## 4H SiC (101̄0) contacted by cubic Rh (100)
r2SCAN+rVV10 with HSE06 band edges results
remark: this method failed a lab check: a barrier's change between two metals on one substrate
electron barrier: 2.01 eV
hole barrier: 1.13 eV

## In₃Hf₄O₁₂ (R3)
r²SCAN results
shear modulus: 71 GPa
Young's modulus: 190 GPa

## Zr₃Si₂ contact on Si (001)
r²SCAN results
interface energy: 0.954 J/m²

## cubic BaZrO₃ (110) deposited on tetragonal InGaAs₂ (100) [zincblende (110)]
r2SCAN+rVV10 with HSE06 band edges results
valence offset (film less substrate): -3.36 eV
conduction offset (film less substrate): 0.760 eV

## SiO₂ (001) (I4̄2d) deposited on cubic GaAs (100)
r2SCAN+rVV10 with HSE06 band edges results
valence offset (film less substrate): -3.99 eV
conduction offset (film less substrate): 2.53 eV

## P-3m1 CaO2H2(0001) on R-3m GeSb2Te4(0001)
r2SCAN+rVV10 results
work of separation: 0.211 J/m²
shortest distance across: 2.56 Å
interface dipole: -0.174 eV

## Fm-3m NaBr(110) on Cmcm TlI(010), fit 3
r2SCAN+rVV10 with HSE06 band edges results
valence offset (film less substrate): -1.57 eV
conduction offset (film less substrate): 1.52 eV

## orthorhombic Li₂PdO₂ (001) on top of tetragonal Ag₄SiO₄ (101)
r2SCAN+rVV10 results
work of separation: 1.02 J/m²
shortest distance across: 1.91 Å
interface dipole: -0.554 eV